First-principles data

compound & system & functional & remark & shortest distance from the molecule's Hf to the surface's O [Å] & height of the precursor's Hf above the undisturbed layer's top heavy atom [Å] & net Bader charge of the adsorbed molecule [e] \\
\hline
amorphous WO3 with 4.1 OH/nm² (model of the native oxide on W) & HfCl4 adsorbed on a full inhibitor layer of bis(dimethylamino)dimethylsilane (bound by SiMe2(NMe2)2 + 2 H* → SiC4H13N* + C2H7N; 2.0 per nm²), 1.46 nm² supercell & r²SCAN+rVV10 & one patch of a glass that a learned potential made & 2.05 & 0.4 & -0.13 \\